DFT results

Experiment gives SiC (P63mc) a thermal conductivity of 345 W/(m K) (4H, single crystal, along c, 300 K, semi-insulating). With r2SCAN + Boltzmann transport (3- and 4-phonon and isotope scattering), we obtain for 4H-silicon carbide [P63mc] (4H) (remark: not checked against measurements) a κ_L (⊥ c, 300 K) of 459 W m-1 K-1 and a lattice contribution to the thermal conductivity in the c direction at 300 K of 368 W m-1 K-1.